compound & space group & case & method & remark & calculated band gap [eV] \\
\hline
ordered PtSe₁.₅Te₀.₅ & P2/m & freestanding sheet, number of layers: 1 & DFT-HSE06 & - & 0.95 \\
LaAu & - & (001) film, about 9 Å thick, with Cu for the outermost Au & DFT-HSE06 & - & 0.00 \\
CoGa2Al6 & P-62m & - & PBEsol+DMFT & - & 0.00 \\
α-cristobalite BeF₂ & - & - & DFT-HSE06 & - & 10.32 \\
GaPTe₂Se₂ & P1 & - & evGW@r²SCAN & - & 1.91 \\
K₅Rb₃Th₂Se₈ & P1 & - & DFT-HSE06 & - & 2.55 \\
BaLaCo₂O₅ & P4/mmm & - & HSE03 & - & 0.00 \\
RuPtNi₂Al₄ & P4mm & (110) face, slab thickness = 4.2 Å & r²SCAN+rVV10 & - & 0.00 \\
Nb₂IrSi₂ & P4/mbm & (100) face, slab thickness = 12.2 Å & DFT-HSE06 & doubtful & 0.20 \\
Sc₂Te₃ & C2/m & (010) face, slab thickness = 18.2 Å & DFT-HSE06 & - & 0.93 \\
KAuC₂ & P4/mmm & (110) face, slab thickness = 9.0 Å & DFT-HSE06 & - & 2.88 \\
Na₃NbSe₄ & I4̄3m & - & MS2 & - & 1.58 \\
Sc3Rh2In3 & P-62m & (10-10) surface, 6.4 Å film & DFT-HSE06 & - & 0.00 \\
ScAgTe2 & P-3m1 & (11-20) surface, 10.4 Å film & SOGGA & - & 0.70 \\
MnSiGe & Fmm2 & - & PBEsol+SOC & - & 0.00 \\
ZrMnGe & Pnma & - & vdW-DF-C09 & - & 0.00 \\
Na2CO3 & P63/mmc & - & GW (G₀W₀@HSE06) & - & 6.65 \\
CdZn₂Te₃ & Imm2 & (010) face, slab thickness = 19.7 Å & r²SCAN+D4 & - & 1.79 \\
RhCoPt₂ & R3̄m & (112̄0) face, slab thickness = 9.4 Å & DFT-PBEsol & - & 0.00 \\
ordered PtS₁.₅Se₀.₅ & P2₁/m & freestanding sheet, 2 layers thick & sX-LDA & - & 1.00 \\
Au₄Ag₅In & C2/m & (100) face, slab thickness = 14.5 Å & HSE12 & - & 0.00 \\
CaAuAs & - & (112̄0)-oriented film, roughly 11 angstroms thick, using the ordered phase's crystallographic axes, outermost arsenic atoms replaced by antimony & DFT-HSE06 & - & 0.00 \\
PdPtSi & P4/nmm & - & DFT-HSE06 & - & 0.00 \\
SrPdNiGa₅ & Imm2 & (100) face, slab thickness = 10.0 Å & DFT-HSE06 & - & 0.00 \\
BaTlSb & P63mc & - & HISS+SOC & - & 0.89 \\
Pd₈Sn₃Pb & Pm & - & DFT-PBEsol & - & 0.00 \\
Ge₂HfTiO₆ & R3m & (112̄0) face, slab thickness = 5.6 Å & DFT-r2SCAN & - & 3.16 \\
ordered In₀.₇₅Al₀.₂₅As & Fmm2 & - & DD-PBE0 & - & 0.69 \\
YRu₄P₂ & P4₂/mnm & (001) face, slab thickness = 5.6 Å & DFT-HSE06 & - & 0.00 \\
Fe₃B & Pnma & (010) face, slab thickness = 6.5 Å & HSE12s & - & 0.00 \\
MgCu2SiSTe3 & Cm & - & PBE0 & - & 2.42 \\
CrAlSe₃ & Cmc2₁ & - & HSE12s & - & 1.21 \\